With HSE, we obtain for Ti$_3$Sb(101) in I4/mcm (thickness t = 9.3 Å) a calculated energy gap of 0.00 eV. Experimentally, bulk Ti3Sb (A15, Pm-3n) has a band gap of 0 eV (a metal, no gap). With HSE12, we obtain for Ag$_5$Cu(010) in Amm2 (thickness t = 4.2 Å) a calculated energy gap of 0.00 eV. Calculations on Sn$_2$O$_3$ in C2/m with HSE06+D3(BJ) yield a calculated energy gap of 2.04 eV. Calculations on ordered Hg$_{0.75}$Zn$_{0.25}$S(010) in Cm (thickness t = 6.1 Å) with HISS+SOC yield a calculated energy gap of 2.43 eV. Calculations on IrRhZn$_4$Si$_2$ in P$\bar{6}$m2 with HISS yield a calculated energy gap of 0.00 eV. Calculations on ordered Al$_{0.5}$Ga$_{1.5}$Te$_5$ in Cm with HSE yield a calculated energy gap of 1.29 eV. With LDA, we obtain for YWC2 in Pnma a calculated energy gap of 0.00 eV. With GGA-PBEsol, we obtain for ScTi$_2$Sb in Cmcm a calculated energy gap of 0.00 eV. With r²SCAN, we obtain for NaMg$_2$InSe$_4$ in I$\bar{4}$2m a calculated energy gap of 2.58 eV. Calculations on hexagonal UPt$_3$ with MVS yield a calculated energy gap of 0.00 eV. As measured, it has a band gap of 0 eV (a metal, no gap). Calculations on ScZrGe4 in Amm2 with GGA-PBEsol yield a calculated energy gap of 0.00 eV. Calculations on La$_2$GaN$_3$(001) in C2/c (thickness t = 17.8 Å) with HSE yield a calculated energy gap of 2.56 eV.